Within HSE06, a (001) film of CdHfF₆ (thickness ≈ 8 Å) is found to have an E_vac − E_VBM of 11.49 eV.